Formula & Space group & Method & Result \\
\hline
AuSbS & P2$_1$3 & r²SCAN & V$_{zz}$ at the Sb nucleus 16.6 ×10²¹ V/m²; asymmetry parameter η of the Sb EFG tensor 0.00; abs(C$_Q$) for Sb 217 MHz; highest nuclear quadrupole resonance frequency of antimony 65.2 MHz; V$_{zz}$ at the S nucleus 5.61 ×10²¹ V/m²; asymmetry parameter η of the S EFG tensor 0.00 \\
Li2PbSiSe2S2 & C2 & r²SCAN & V$_{zz}$ at the Li nucleus 0.163 ×10²¹ V/m²; asymmetry parameter η of the Li EFG tensor 0.04; abs(C$_Q$) for Li 0.158 MHz; highest nuclear quadrupole resonance frequency of lithium 0.079 MHz; V$_{zz}$ at the Pb nucleus -7.35 ×10²¹ V/m²; asymmetry parameter η of the Pb EFG tensor 0.74 \\
ZnBeSe2 & Pmn21 & r²SCAN & V$_{zz}$ at the Zn nucleus -0.50 ×10²¹ V/m²; asymmetry parameter η of the Zn EFG tensor 0.56; abs(C$_Q$) for Zn 1.46 MHz; highest nuclear quadrupole resonance frequency of zinc 0.416 MHz; V$_{zz}$ at the Be nucleus -0.051 ×10²¹ V/m²; asymmetry parameter η of the Be EFG tensor 0.25 \\
NH4SmHP3O10 & P-1 & r2SCAN+rVV10 & V$_{zz}$ at the N nucleus -1.04 ×10²¹ V/m²; asymmetry parameter η of the N EFG tensor 0.32; abs(C$_Q$) for N 0.516 MHz; highest nuclear quadrupole resonance frequency of nitrogen 0.428 MHz \\
Pd5In & C2/m & r²SCAN & V$_{zz}$ at the In nucleus 0.92 ×10²¹ V/m²; asymmetry parameter η of the In EFG tensor 0.46; abs(C$_Q$) for In 17.2 MHz; highest nuclear quadrupole resonance frequency of indium 2.82 MHz \\
Sr-Mg-Cu-Sn compound SrMgCuSn$_2$ & I$\bar{4}$m2 & r²SCAN & V$_{zz}$ at the Sn nucleus -11.2 ×10²¹ V/m²; asymmetry parameter η of the Sn EFG tensor 0.89 \\
strontium manganese antimonide (SrMn$_4$Sb$_{12}$) & Im$\bar{3}$ & r²SCAN & V$_{zz}$ at the Sr nucleus 1.15 ×10²¹ V/m²; asymmetry parameter η of the Sr EFG tensor 0.78; abs(C$_Q$) for Sr 8.49 MHz; highest nuclear quadrupole resonance frequency of strontium 1.34 MHz; V$_{zz}$ at the Mn nucleus -0.35 ×10²¹ V/m²; asymmetry parameter η of the Mn EFG tensor 0.90 \\
LaYSc2S4 & P2/m & r²SCAN & V$_{zz}$ at the La nucleus -3.12 ×10²¹ V/m²; asymmetry parameter η of the La EFG tensor 0.68; abs(C$_Q$) for La 15.5 MHz; highest nuclear quadrupole resonance frequency of lanthanum 3.17 MHz; V$_{zz}$ at the Y nucleus -1.27 ×10²¹ V/m²; asymmetry parameter η of the Y EFG tensor 0.09 \\